Computed values

[LAK on r²SCAN geometries] amorphous In-Ga-Zn oxide (In:Ga:Zn = 1:1:2), Zn atom (bonded to 5 O; 3.22 Å from the defect) at an O vacancy holding two H (charge +2; as one H on metal and a hydroxyl; the missing O was bonded to 2 In and 2 Zn; nearest metals Zn at 1.8 Å, In at 2.1 Å, In at 2.4 Å, Zn at 3.0 Å and Ga at 3.4 Å) (remark: such values missed their lab check; a learned potential made the glass): nuclear quadrupole coupling constant C_Q of ⁶⁷Zn = -26.9 MHz
[detailed balance with unit sticking on rev-vdW-DF2] CH3CHCH2 adsorbed on Al-terminated γ-TiAl(110) (remark: this method missed its lab check on binding energies): log10 of the desorption rate constant in s⁻¹ at 200 °C = 12.0, log10 of the desorption rate constant in s⁻¹ at 300 °C = 12.6, log10 of the desorption rate constant in s⁻¹ at 400 °C = 12.9
[r²SCAN] a-InGaZnO4, In atom (with a share of the trapped electrons; neighbours O at 2.14 and 2.33 Å; nearest metal Zn at 3.24 Å; 2.86 Å from the defect) at interstitial H (charge -1; as a hydroxyl; nearest metals Ga at 2.3 Å, In at 2.8 Å, In at 2.9 Å, In at 3.2 Å and In at 3.3 Å) (remark: a learned potential made the glass; it may ionize in a larger cell; metals trap two of the electrons, and in HSE06 such forms are almost never as stable as charge +1): change in atomic-sphere s occupancy Δns (same atom, with the defect minus without) = 0.37
[r²SCAN] diamond (carbon), O interstitial defect, charge 0, C2 symmetry, further mode above the host's phonon bands: the 2nd highest of 2, largest on a C with 4 C as neighbours: harmonic frequency ω = 1437 cm-1
[HSE] diamond cubic silicon in Fd-3m, Ge substitutional neighboring a Co interstitial defect, charge +1, spin 1, about C2v symmetry, nucleus: Si with 3 Si at 2.35 to 2.39 Å, 1 Ge at 2.43 Å and 1 Co at 2.44 Å, 2.44 Å from the atom with the most spin, mean of 2 alike: net unpaired spin inside the atomic Voronoi polyhedron = 0.031 electrons, s-projected spin magnetization within the atom's PAW sphere = 0.002 electrons, local p-channel spin population (PAW-sphere projection) = 0.018 electrons, d-orbital spin population in the atom's PAW sphere = -0.003 electrons
[r²SCAN] random bcc W0.25Ta0.75 alloy: a0 = 3.265 Å, Ta-Ta bond length (average) = 2.847 Å, average Ta-W bond length = 2.808 Å, W-W bond length (average) = 2.786 Å
[PBEsol + non-self-consistent spin-orbit coupling on rescaled r²SCAN geometries] RuAl in Pm-3m, free-standing 3.13 nm thick (100) film, 21 atomic layers, both faces Al-terminated, 300 K, current along [011] (remark: not checked against measurements): Sharvin conductance per unit width with EF shifted by -0.2 eV = 52.8 G₀/nm, Sharvin conductance per unit width with EF shifted by -0.1 eV = 49.6 G₀/nm, Sharvin conductance per unit width with EF shifted by +0.1 eV = 40.2 G₀/nm, Sharvin conductance per unit width with EF shifted by +0.2 eV = 35.5 G₀/nm
[LDA] tetragonal (P42/nmc) HfO2 with Mo on 12.5% of the cation sites and compensating vacancies on 6.25% of the cation sites, stress-free, one quasi-random Hf26Mo4O64 cell (remark: not checked against measurements; the tetragonal cell is distorted, and is tetragonal only on average; the atoms moved further after the cell was relaxed, which leaves some stress): ε∞ (mean) = 5.53
[CCSD(T)//PBE0-D3(BJ)] gas-phase reaction Zr(nPr)Cl3 → ZrCl3 + nPr (remark: not checked against measurements): BDE at 298 K = 281.3 kJ/mol
[ωB97M-V//r²SCAN+rVV10] hydroxylated monoclinic ZrO2 (-111) surface with a bridging OH density of 4.5 nm⁻², reaction O-[C6H11]* + Ru(EtCp)2 → O-Ru(EtCp)* + [C6H11]EtCp (Ru(EtCp)2 = bis(ethylcyclopentadienyl)ruthenium) at a full inhibitor layer of 3-hexyne (bound by hexyne + H* → C6H11*; 3.0 per nm²), less one molecule per cell,, A = 1.33 nm² per cell (remark: not checked against measurements; other bonds change too; the reference layer relaxed to a lower form): energy of the adsorbed products relative to the separated reactants = 1.94 eV
[transition-state theory on PBEsol with r²SCAN+rVV10's prefactor] single Ag adatom on a pseudomorphic Ag monolayer on W(110) (remark: not checked against measurements; the clean slab's structure differs between functionals; the added element's arrangement is assumed): per-path rate constant for hopping in the lowest-barrier direction at 25 °C = 8.6e+07 s⁻¹, per-path rate constant for hopping in the lowest-barrier direction at 100 °C = 6.1e+08 s⁻¹, per-path rate constant for hopping in the lowest-barrier direction at 250 °C = 5.7e+09 s⁻¹, per-path rate constant for hopping in the lowest-barrier direction at 400 °C = 1.9e+10 s⁻¹
[optB88-vdW//rev-vdW-DF2] the reaction CCHCHCCCHO* + O* → CCHCHCCCO* + OH* on Rh(211) (remark: the same calculation in rev-vdW-DF2 missed its lab check): transition-state energy relative to the separately adsorbed reactants = 1.37 eV
[optB88-vdW//rev-vdW-DF2] CH2N* dissociation to CH2* + N* at the (111) surface of nickel (remark: the same calculation in rev-vdW-DF2 missed its lab check): forward activation barrier from the adsorbed reactant = 1.51 eV
[r²SCAN+rVV10 with PBEsol's Born charges and ε∞] a (110) superlattice of rock-salt MgO and BeO, 3 and 1 cation planes in turn, stress-free, space group Pm, pseudocubic axes a ≤ b, single domain at 0 K and fixed strain (remark: not checked against measurements; r2SCAN+rVV10 misses the rise in permittivity seen in real (Be,Mg)O films): avg. static dielectric constant κ = 9.01, out-of-plane static dielectric constant = 8.09, static relative permittivity along the a axis = 8.51, b-axis static dielectric constant = 8.51, static dielectric tensor component εcc = 10.0
[ωB97M-V//ωB97X-D3(BJ)] gas-phase dissociative electron attachment e⁻ + HfCl3(acac) → HfCl3 + acac⁻, acac: acetylacetonato (remark: not checked against measurements): thermochemical onset at 0 K = 2.87 eV
[r²SCAN+rVV10] SiF4 adsorbed on Ge(100)-(2×1), with one H on each dimer atom, coverage 0.78 per nm², intact: deformation energy of the substrate = 0.00 eV, deformation energy of the adsorbate = 0.00 eV, adsorbate-slab interaction energy, excluding deformation energies = -0.26 eV, change in nonlocal dispersion energy on adsorption = -0.18 eV, ΔZPVE upon adsorption = 0.01 eV, ω_max of the adsorbate (harmonic) = 1021 cm-1
[HSE] c-indium(III) oxide, S dopant on an O site, N↑ − N↓ equivalent to 1 μB at q = +1 and 0 μB at q = 0 (remark: one charge is never the lowest (negative U); such energies were too low in their lab check): vertical optical emission energy, conduction band to defect, charge +1 before capture = 0.26 eV, E_opt (vertical), electron photoionization to the conduction band from charge 0 = 2.43 eV
[r²SCAN-D4//ωB97X-D3(BJ)] MoFCl2⁺ + F + 2e⁻ channel in electron ionization of gaseous MoF2Cl2 (remark: not checked against measurements): thermochemical onset at 0 K = 13.71 eV
[r²SCAN (VASP)] GaP (gallium phosphide) in F-43m, Sb on P's site at the coherent twin boundary on (111), rotational twin, defect charge q = 0: ΔV_rel at a site remote from the fault plane = 14.2 Å^3
[scalar-relativistic r²SCAN] Cr–Mn pair (neutral atoms, isolated), lowest-lying state found, central collision (b = 0), energy in the centre-of-mass frame (remark: not checked against measurements): r_min at 1 eV = 1.670 Å, r_min at 3 eV = 1.432 Å, r_min at 10 eV = 1.253 Å, r_min at 30 eV = 1.085 Å, r_min at 100 eV = 0.876 Å, r_min at 300 eV = 0.688 Å
[RPBE//rev-vdW-DF2] the reaction RuO(chd)* → Ru(chd)* + O* on Ru(10-11), chd: 1,3-cyclohexadiene (remark: this method puts whole depositions too far uphill): energy of reaction with all species adsorbed separately = -0.37 eV
[GGA-PBEsol] perovskite-type SrHfO3, P21/c film in (111) orientation, strained +2% along both in-plane directions (remark: not checked against measurements): energy cost of straining the stress-free cell = 45.1 meV per formula unit, average in-plane normal stress (positive in tension) = 5.5 GPa
[harmonic transition-state theory on r²SCAN+rVV10//rev-vdW-DF2] the reaction MoO(CH3)Cl3* + H* → MoOCl3* + CH4* on Mo(111) (remark: the same calculation in rev-vdW-DF2 missed its lab check on barriers; only an estimate, as no saddle converged; a reactant or product has no intact minimum; further bonds break past the saddle): base-10 logarithm of the per-site forward rate constant in s⁻¹ at 200 °C and unit coverages = 11.4, base-10 logarithm of the per-site forward rate constant in s⁻¹ at 300 °C and unit coverages = 11.9, base-10 logarithm of the per-site forward rate constant in s⁻¹ at 400 °C and unit coverages = 12.2
[optB88-vdW//rev-vdW-DF2] the reaction Hf(NH2)Cl4* + H* → Hf(NH2)Cl3* + HCl* on Hf/N-terminated HfN(100) (remark: the same calculation in rev-vdW-DF2 missed its lab check; the program warned about an electronic state; close to its periodic image, so may depend on the cell's size; freeing the products takes more than this barrier; only an estimate, as no saddle converged; a reactant or product has no intact minimum): transition-state energy relative to the separately adsorbed reactants = 2.18 eV
[scalar-relativistic PBE0] an isolated pair of neutral Ne and Os atoms, lowest electronic state found, head-on collision, by centre-of-mass energy (remark: not checked against measurements): r_min at 300 eV = 0.725 Å, r_min at 1000 eV = 0.517 Å, r_min at 3000 eV = 0.3542 Å
[optB88-vdW//rev-vdW-DF2] *SiHCH3 → *SiCH3 + *H on t-MoSi2(112) (tetragonal phase, Si-terminated) (remark: not checked against measurements; the surface itself rearranges): energy of reaction with all species adsorbed separately = -0.17 eV
[ωB97M-V/SMD//B3LYP-D4] H3PO4-induced splitting of Si(OH)3-NHBH2 (SiBN model cluster) at its Si–N bond under aqueous conditions, 1 M etchant, +3 explicit H2O, direct reaction, no adduct formed (remark: this method missed its lab check): electronic energy of the pre-reaction complex with respect to the separated reactants = -53.6 kJ/mol, electronic energy of the transition state relative to the separated reactants (Si-O forms and Si-N breaks) = 28.2 kJ/mol, electronic energy ΔE of the product complex referenced to the free reactants = -91.8 kJ/mol
[rev-vdW-DF2//r²SCAN+rVV10] amorphous SiO2 film surface with an areal OH density of 4.1/nm², reaction O-H* + MoCl5 → O-MoCl4* + HCl at a full inhibitor layer of phenylphosphonic acid (bound by PhPO3H2 + OH* → PC6H6O3* + H2O; 3.4 per nm²), less one molecule per cell,, A = 1.45 nm² per cell (remark: not checked against measurements; from a constrained structure, not a true saddle; one patch of a glass that a learned potential made; the slab has a lower form): apparent barrier (transition state vs. separated reactants) = 0.77 eV, Ea from the adsorbed state = 2.32 eV, TS energy on the inhibited surface relative to that on the uninhibited surface, each at its best site = 1.08 eV
[ωB97M-V/SMD//B3LYP-D4] Si–N bond cleavage by HF together with H3O⁺ in the silicon nitride cluster model Si(NHSiH3)2(OH)-NHSiH3 in aqueous solution, associative route in 1 M pre-associated etchant with 3 extra explicit solvent waters (remark: this method missed its lab check; ωB97M-V's Si-N barriers are far below those from measured etch rates): Gibbs free energy barrier at 25 °C (largest rise from the reactants or any preceding minimum) = 28.3 kJ/mol, base-10 logarithm of the per-bond Eyring rate in s⁻¹ at 25 °C and a pre-associated etchant concentration of 1 mol L⁻¹ = 7.8
[r²SCAN+rVV10] amorphous SiBCN network in which 8% of the atoms are hydrogen (simulation cell Si28B24N54C8H10), one CH4 molecule, at one cell's bottleneck, in a ring of 4 Si, 3 B and 7 N atoms, centred 1.54 Å from the nearest atom of the undisturbed glass, closest contact H to B 1.56 Å, at the transition state (remark: the glass is a bond-switching model; for the intact gas, which may also react with the glass): highest harmonic vibrational wavenumber of the guest in the rigid glass = 3350 cm-1, 2nd highest harmonic frequency of the guest (host atoms fixed) = 3290 cm-1, 3rd highest harmonic vibrational wavenumber of the guest in the rigid glass = 3180 cm-1, ω_harm of the guest (4th highest mode, fixed host) = 2850 cm-1, ω_harm of the guest (5th highest mode, fixed host) = 1630 cm-1, ω_harm of the guest (6th highest mode, fixed host) = 1550 cm-1
[PBE0-D3(BJ)/SMD//B3LYP-D4] H2O2-mediated oxidation of the Si–Si bond of SiH(GeH3)(SiH3)-SiH3 (a molecular model of SiGe) in water, microsolvated by 3 additional H2O, c(etchant) = 1 mol/L, oxidation in multiple steps (remark: this method missed its lab check): G_rel of the reactant complex (RC) at 25 °C, with the infinitely separated reactants set to zero = 27.1 kJ/mol, G_rel of the 1st TS (Si–O formation with 2-fold H transfer, 25 °C, separated reactants as reference) = 100.6 kJ/mol, free energy of the intermediate before bond cleavage with respect to the isolated reactants at 25 °C = 99.5 kJ/mol, ΔG(TS2) vs. separated reactants (Si–O formation, Si–Si and O–O scission, H transfer, 25 °C) = 119.9 kJ/mol, ΔGPC relative to isolated reactants (T = 25 °C) = -426.0 kJ/mol
[HSE06 at r²SCAN's lattice] β-silicon nitride in P63/m, B dopant on a Si site neighboring a H interstitial defect, charge 0, C1 symmetry, local vibrational mode: the 3rd highest of 4, mainly a stretch of N-B (remark: may lie within the host's longitudinal optical band): harmonic frequency ω = 1171 cm-1